Calculated properties

- thallium jarosite (TlFe3(SO4)2(OH)6): PBEsol+DMFT at 600 K proportion of states on the magnetic ions at that gap's poorer edge 65 %
- CaTi2O4-type iron(II,III) oxide: PBEsol+DMFT at 600 K proportion of states on the magnetic ions at that gap's poorer edge 29 %